DFT results

r2SCAN meta-GGA predicts that the (101) surface of Sc3GaS (Pnma) (remark: perhaps lowered by a distortion) has a surface energy of 1.20 J m-2.
r2SCAN+U gives the (001) surface of Cu3MgV4O14 (P1) (remark: may be polar) a surface energy of 0.65 J m-2.
r2SCAN+rVV10 gives the (111) La₃AsS₆ surface (#36) a surface energy of 0.56 J m-2.
r2SCAN meta-GGA gives the (11-20) surface of Pd5Al6 (P-3m1) a surface energy of 1.37 J m-2.
r2SCAN meta-GGA gives the (310) surface of NaPaO3 (Pm-3m) (remark: perhaps lowered by a distortion) a surface energy of 0.96 J m-2.
r2SCAN meta-GGA gives the (210) gallium orthotantalate surface (#30) a surface energy of 1.82 J m-2.
r2SCAN meta-GGA gives the (001) surface of Ti2V3C4 (C2/m) a surface energy of 2.54 J m-2.
r2SCAN+rVV10 predicts that the (210) AlI₃Cl₄ surface (#31) (remark: perhaps lowered by a distortion) has a surface energy of 0.11 J m-2.
r2SCAN meta-GGA gives the (201) surface plane of Sr-åkermanite (distrontium magnesium disilicate) a surface energy of 1.21 J m-2.
r2SCAN+U gives the (111̄) Fe₂O₉S₂ surface (#12) a surface energy of 0.56 J m-2.
r2SCAN meta-GGA predicts that the (031) surface plane of tungsten osmium boride (W₂OsB₂) (#58) has a surface energy of 2.68 J m-2.
r2SCAN meta-GGA predicts that the (010) ordered Hf₂Cd₀.₅Zn₀.₅ surface (#65) has a surface energy of 1.55 J m-2.